Calculated properties

[rev-vdW-DF2] adsorbed BF3 on Ir(111) (remark: this method missed its lab check): E_ads (negative if bound) = -0.20 eV, ΔE_f (vs. HF(g), BH3(g), H2(g)) = -4.35 eV
[r2SCAN meta-GGA] Ge in Fd-3m, in hydrostatic tension: separation r(Ge–Ge) of the neighboring atoms pulled apart most on loading to 0% mean linear strain = 2.460 Å, separation r(Ge–Ge) of the neighboring atoms pulled apart most on loading to 0.8% mean linear strain = 2.480 Å, separation r(Ge–Ge) of the neighboring atoms pulled apart most on loading to 2% mean linear strain = 2.509 Å, separation r(Ge–Ge) of the neighboring atoms pulled apart most on loading to 4% mean linear strain = 2.558 Å, separation r(Ge–Ge) of the neighboring atoms pulled apart most on loading to 6% mean linear strain = 2.608 Å, separation r(Ge–Ge) of the neighboring atoms pulled apart most on loading to 8% mean linear strain = 2.657 Å
[HSE06 (partly with r2SCAN force constants) + T-matrix and Boltzmann transport] alpha-aluminium oxide, As substitutional on O (AsO), charge state +5, off-site As (interstitial–vacancy-like), free-carrier scattering neglected, defect concentration 1×10²⁰ cm⁻³, directionally averaged (remark: the same calculation in r2SCAN missed its lab check on dopants that give free carriers; rough, as an atom is too loosely held to be harmonic): κ_lat at 300 K with the defects modeled as pure mass disorder = 31.4 W m⁻¹ K⁻¹
[r2SCAN meta-GGA] amorphous In-Ga-Zn-O (In:Ga:Zn = 2:1:3), O atom (bonded to 2 In and 2 Zn; 2.80 Å from the defect) at interstitial H (charge -1; as H on metal; nearest metals Zn at 1.7 Å, In at 2.0 Å, Zn at 3.0 Å, In at 3.0 Å and Zn at 3.5 Å) (remark: not checked against measurements; a learned potential made the glass; usually not the lowest form at this charge; without the cell's charged background, about 0.2 eV higher per unit of positive charge; with the core hole its sign may differ): initial-state O 1s binding energy relative to the average for oxygen in the defect-free film = 0.23 eV, initial-state O 1s core-level shift (CLS) from the same atom's binding energy in the pristine structure = -0.12 eV
[r2SCAN + defect scattering theory] Pd-Al compound Pd2Al3 in P-3m1, antisite Pd on the Al sublattice (PdAl), crystallographic position 2d, occupied by Al in the ideal crystal (remark: not checked against measurements): direction-averaged residual resistivity per atomic percent in the dilute limit = 11.3 μΩ cm per at.%, Δρ_0,a/c in the dilute limit = 8.72 μΩ cm per at.%, dilute-limit defect resistivity per at.% for current along c = 16.4 μΩ cm per at.%
[r2SCAN+rVV10 on rev-vdW-DF2 geometries] β-Si3N4(0001) surface with 6.0 OH/nm² and 6.0 NH/nm², ordered monolayer of the silanetriol C2H8O3Si (O-H* + R-Si(OH)3 → O-Si(OH)2R* + H2O, R = ethyl) (remark: this kind of calculation missed its lab check; the silanes aren't cross-linked): preferred areal density based on per-molecule energy (2 versus 4) = 2.00 molecules/nm²
[rev-vdW-DF2] MoHOCl2 adsorbed on Mo(110) (remark: a pose with a barely broken bond is lower; some starts fell apart, so it may be short-lived): shortest bond from adsorbate Mo to surface Mo = 2.33 Å, minimum adsorbate–surface Cl–Mo distance = 2.55 Å, minimum adsorbate–surface H–Mo distance = 1.98 Å, minimum adsorbate–surface O–Mo distance = 2.12 Å, longest molybdenum-chlorine bond length in the adsorbate = 2.76 Å, intra-adsorbate Mo–H bond length = 1.93 Å
[ωB97M-V/SMD//B3LYP-D4] Si-N bond breaking in silicon nitride (modeled by the cluster Si(NH2)2F-NHSiH3) by an aqueous etchant of HF plus H3PO4, 3 additional explicit water molecules, 1 M preassociated etchant, associative pathway (remark: this method missed its lab check): electronic energy of adduct INT3 minus the sum of the electronic energies of the isolated reactants = -171.9 kJ mol⁻¹, electronic energy of the fourth transition state relative to the separated reactants (2 H transfers) = -151.7 kJ/mol, electronic energy of INT4 (adduct) relative to the separated reactants = -222.6 kJ mol⁻¹, electronic energy of TS5 (Si–N bond cleavage) relative to the separated reactants = -170.3 kJ mol⁻¹, E_elec(PC) rel. to isolated reactants = -189.8 kJ mol⁻¹